gas-phase reaction LaCp2(SH) → LaCp2 + SH by a collision-limit estimate on PBE0-D3(BJ) (remark: not checked against measurements) => maximum possible log10 k∞ at 200 °C, k∞ in s⁻¹ -25.2, maximum possible log10 k∞ at 300 °C, k∞ in s⁻¹ -17.7, maximum possible log10 k∞ at 400 °C, k∞ in s⁻¹ -12.4
the gas-phase reaction Cu(hfac)(NCMe) → Cu(hfac) + MeCN, NCMe: acetonitrile, hfac: hexafluoroacetylacetonato by a collision-limit estimate on ωB97M(2)//PBE0-D3(BJ) (remark: not checked against measurements) => maximum possible log10 k∞ at 200 °C, k∞ in s⁻¹ 0.7, maximum possible log10 k∞ at 300 °C, k∞ in s⁻¹ 3.6, maximum possible log10 k∞ at 400 °C, k∞ in s⁻¹ 5.6
gas-phase reaction InMe2(CF3) → InMe2 + CF3 by a collision-limit estimate on ωB97M-V//PBE0-D3(BJ) (remark: not checked against measurements) => maximum possible log10 k∞ at 200 °C, k∞ in s⁻¹ -12.5, maximum possible log10 k∞ at 300 °C, k∞ in s⁻¹ -7.1, maximum possible log10 k∞ at 400 °C, k∞ in s⁻¹ -3.3
the gas-phase reaction LaCp2Ph → LaCp2 + Ph by a collision-limit estimate on PBE0-D3(BJ) (remark: not checked against measurements) => maximum possible log10 k∞ at 200 °C, k∞ in s⁻¹ -14.9, maximum possible log10 k∞ at 300 °C, k∞ in s⁻¹ -8.8, maximum possible log10 k∞ at 400 °C, k∞ in s⁻¹ -4.6
the gas-phase reaction RhH(PF3)4 → RhH(PF3)3 + PF3 by a collision-limit estimate on ωB97M(2)//PBE0-D3(BJ) (remark: not checked against measurements) => maximum possible log10 k∞ at 200 °C, k∞ in s⁻¹ 4.6, maximum possible log10 k∞ at 300 °C, k∞ in s⁻¹ 7.3, maximum possible log10 k∞ at 400 °C, k∞ in s⁻¹ 9.2
gas-phase reaction [ZnMe(OH)]2 → 2 ZnMe(OH) by a collision-limit estimate on ωB97M(2)//PBE0-D3(BJ) (remark: not checked against measurements) => maximum possible log10 k∞ at 200 °C, k∞ in s⁻¹ 2.8
the gas-phase reaction Zr(iPr)(OMe)3 → Zr(OMe)3 + iPr by a collision-limit estimate on PBE0-D3(BJ) (remark: not checked against measurements) => maximum possible log10 k∞ at 300 °C, k∞ in s⁻¹ -2.6, maximum possible log10 k∞ at 400 °C, k∞ in s⁻¹ 0.7
the gas-phase reaction WOF4(NCMe) → WOF4 + MeCN, NCMe: acetonitrile by a collision-limit estimate on CCSD(T)//PBE0-D3(BJ) (remark: not checked against measurements) => maximum possible log10 k∞ at 200 °C, k∞ in s⁻¹ 8.7, maximum possible log10 k∞ at 300 °C, k∞ in s⁻¹ 10.2, maximum possible log10 k∞ at 400 °C, k∞ in s⁻¹ 11.3
gas-phase reaction [ZnMe(SH)]2 → 2 ZnMe(SH) by a collision-limit estimate on PBE0-D3(BJ) (remark: not checked against measurements) => maximum possible log10 k∞ at 200 °C, k∞ in s⁻¹ 10.1, maximum possible log10 k∞ at 300 °C, k∞ in s⁻¹ 11.6, maximum possible log10 k∞ at 400 °C, k∞ in s⁻¹ 12.7
the gas-phase reaction V(NtBu)(OMe)3 → V(NtBu)(OMe)2 + OMe by a collision-limit estimate on r2SCAN-D4//PBE0-D3(BJ) (remark: not checked against measurements) => maximum possible log10 k∞ at 200 °C, k∞ in s⁻¹ -19.7, maximum possible log10 k∞ at 300 °C, k∞ in s⁻¹ -12.8, maximum possible log10 k∞ at 400 °C, k∞ in s⁻¹ -7.9
gas-phase reaction Zr(SiMe3)(OMe)3 → Zr(OMe)3 + SiMe3 by a collision-limit estimate on CCSD(T)//PBE0-D3(BJ) (remark: not checked against measurements) => maximum possible log10 k∞ at 400 °C, k∞ in s⁻¹ 0.0
gas-phase reaction [Li(OtBu)]2 → 2 Li(OtBu) by a collision-limit estimate on ωB97M(2)//PBE0-D3(BJ) (remark: not checked against measurements) => maximum possible log10 k∞ at 200 °C, k∞ in s⁻¹ -8.3, maximum possible log10 k∞ at 300 °C, k∞ in s⁻¹ -3.6, maximum possible log10 k∞ at 400 °C, k∞ in s⁻¹ -0.4